compound & symmetry & case & functional & remark & density of states within about 0.4 eV of the Fermi energy [states/eV per atom] & spin polarization ratio near the Fermi energy [%] & total spin moment per cell [μ_B] \\
\hline
Ta$_2$MoCo$_8$Ni & P3m1 & neutral Mo antisite on the Ta site (MoTa) (next to 10 Co, 3 Ni and 3 Ta), 36-site supercell & HSE03 & doubtful: the cells may be in different spin or electronic states, so their differences needn't come from the stated change & 0.554 & -17.08 & 47.29 \\